Computed values

* Cd3BeS4 in I-42m, Cd on S's site: r²SCAN with HSE06 band edges number of unpaired electrons per defect of charge +2 0.00, number of unpaired electrons per defect of charge +1 1, number of unpaired electrons per defect of charge 0 0.00
* cubic gallium phosphide, (O_P + N_P) complex: r²SCAN charge-state transition level (+/0) referenced to the VBM 0.97 eV, charge-state transition level (0/−) referenced to the VBM 1.12 eV
* Ba2LaSbO6 in R-3, #148, F_O: r²SCAN with HSE06 band edges emission FWHM at room temperature for hole capture in charge state -1 0.72 eV
* LaYS3 (lanthanum yttrium sulfide) in P21/m, #11: r²SCAN atomic volume 23.9 Å³/atom
* La4Ti5Si4O22 in C2/m, #12: r²SCAN+U net spin moment 0.06 μ_B/atom
* Y3ONS2 in C2/m, Eu on Y's site, site 4i at 0.2 0 0.67, in the growth that favours it most: r²SCAN with HSE06 band edges energy of formation for net charge +2 with the electron chemical potential at the VBM 1.85 eV, energy of formation for net charge +1 with the electron chemical potential at the VBM 1.44 eV, energy of formation for net charge 0 with the electron chemical potential at the VBM 1.23 eV, energy of formation for net charge -1 with the electron chemical potential at the VBM 3.18 eV
* O1-nickel dioxide in P-3m1, #164, Gd_Ni: r²SCAN+rVV10 with HSE06 band edges zero-phonon line energy E_ZPL for capture of a hole by the defect with charge -1 1.67 eV, lattice relaxation energy for hole capture by the -1 charge state 0.14 eV, avg. phonon energy (h⁺ capture at q = -1) 27 meV, S (Huang–Rhys, lower bound) for h⁺ capture at q = -1 5.3, classical barrier height E_b for nonradiative h⁺ capture at q = -1 4.02 eV, PL peak position for radiative hole capture by the -1 charge state 1.52 eV
* La2Co3NiP4 (001) surface in P-4m2, #115, La termination above P: r²SCAN WF 2.58 eV
* K3Zn2F7 in I4/mmm, #139, Al_Zn: r²SCAN with HSE06 band edges (remark: further charges may be stable) number of unpaired electrons per defect of charge +1 0.00, number of unpaired electrons per defect of charge 0 1
* Pt(Se1−xSx)2 (x = 0.757) in P-3m1, #164, random-alloy phase: r²SCAN+rVV10 atomic volume 19.4 Å³/atom
* L-antimony(III) oxyfluoride in Pnma, #62, Sn_Sb: HSE (remark: further charges may be stable) charge-state transition level (+/−) referenced to the VBM 1.28 eV, charge-state transition level (+/−) under the CBM 2.91 eV
* FeAlSi2 (001) surface in Cmcm, #63, Si termination above FeAl: r²SCAN outward relaxation of surface Si atoms relative to the slab center -0.31 angstrom
* TlCaSeBr in R3m, #160: r²SCAN+rVV10 ΔH_f -1.61 eV atom⁻¹
* GaSbS3 in Pnma, #62: r²SCAN+rVV10 electron affinity of the monolayer 3.72 eV, layer thickness between outermost atomic planes 4.69 angstrom, interlayer spacing in the crystal 6.51 angstrom, shortest interatomic distance between layers 3.51 angstrom
* Ca2(O2)F2 (110) surface in C2/m, #12, F termination above Ca: r²SCAN outward relaxation of surface F atoms relative to the slab center -0.26 angstrom
* Be2Ge2AsP3 (11-1) surface in C2, #5, BeP termination above GeP, from the bulk band edges: HSE VBM depth below vacuum 5.61 eV
* Cu2CdSnTe2S2 in Fmm2, F on S's site, in the growth that favours it most: r²SCAN+rVV10 with HSE06 band edges (remark: further charges may be stable) defect formation energy E^f for a mid-gap Fermi level 1.28 eV
* Ag2HgGeTe4 in I-4, (112) surface, ending in 3 Te over Ag2HgGe, from the bulk band edges: r²SCAN+rVV10 VBM depth below vacuum 5.23 eV
* C6H6CdN10O2S in P-1, (102) surface, ending in N over C2H2N, from the bulk band edges: r²SCAN+rVV10 electron affinity (EA) 3.13 eV
* Fe5Ni3 (001) surface in Cmmm, #65, Fe3Ni termination above Fe2Ni2: r²SCAN WF 4.77 eV
* InAsS3 in Pnma, #62, H_i: r²SCAN+rVV10 with HSE06 band edges (remark: further charges may be stable) charge-state transition level (+/−) referenced to the VBM 1.54 eV, charge-state transition level (+/−) under the CBM 0.12 eV
* NiCO3 in R-3c, (10-14) surface, ending in O over NiCO: r²SCAN+U specific surface energy 0.64 J m⁻²
* zinc-blende GaAs in F-43m, Sn on Ga's site next to a vacancy of As: HSE (remark: Sn_Ga–v_As can rearrange into a lower defect; v_As can rearrange into a lower defect) association energy (energy released on pairing) for Sn_Ga^+ + V_As^+ ⇌ (Sn_Ga-V_As)^2+ 0.69 eV, association energy (energy released on pairing) for Sn_Ga^+ + V_As^- ⇌ (Sn_Ga-V_As)^0 0.98 eV
* BaZn3Sn4O12 in Im-3, #204, V_Zn: r²SCAN with HSE06 band edges number of unpaired electrons per defect of charge +2 0.00, number of unpaired electrons per defect of charge 0 0.00, number of unpaired electrons per defect of charge -1 1, number of unpaired electrons per defect of charge -2 0.00
* Sr3GeO5 in P4/ncc, #130, Sb_Ge: r²SCAN with HSE06 band edges (remark: further charges may be stable) emission FWHM at room temperature for hole capture in charge state -1 0.63 eV
* tetragonal palladium sulfide, N_S, in the growth environment that most promotes this defect: r²SCAN with HSE06 band edges defect formation energy E^f for a mid-gap Fermi level 3.62 eV
* diamond cubic silicon, (V_Si + S_Si) complex: HSE association energy (energy released on pairing) for S_Si^+ + V_Si^0 ⇌ (S_Si-V_Si)^+ 2.58 eV, association energy (energy released on pairing) for S_Si^+ + V_Si^- ⇌ (S_Si-V_Si)^0 2.73 eV, association energy (energy released on pairing) for S_Si^0 + V_Si^- ⇌ (S_Si-V_Si)^- 2.58 eV
* LiSi2N3 in Cmc21, #36, Si_i, in the growth environment that most promotes this defect: r²SCAN with HSE06 band edges energy of formation for net charge -3 with the electron chemical potential at the VBM 21.87 eV
* CaSc2O4 in Fd-3m, Co on Sc's site: r²SCAN with HSE06 band edges (remark: further charges may be stable) charge-state transition level (2+/+) referenced to the VBM 0.78 eV, charge-state transition level (2+/+) under the CBM 4.79 eV, charge-state transition level (+/0) referenced to the VBM 1.79 eV, charge-state transition level (+/0) under the CBM 3.78 eV, charge-state transition level (0/−) referenced to the VBM 2.87 eV, charge-state transition level (0/−) under the CBM 2.71 eV
* hexagonal cadmium sulphide, V_S: HSE (remark: further charges may be stable) charge-state transition level (2+/0) referenced to the VBM 1.29 eV, charge-state transition level (2+/0) under the CBM 0.94 eV
* CdTe (cadmium telluride) in P6422, #181, excess electron self-trapped as a small polaron: r²SCAN+rVV10 (remark: no self-trapped carrier was found) self-trapping energy E_ST 0.00 eV
* enargite-type Cu3SbS4: r²SCAN with HSE06 band edges (remark: only lower bounds) Fermi-level limit for hole doping measured upward from the top of the valence band -2.42 eV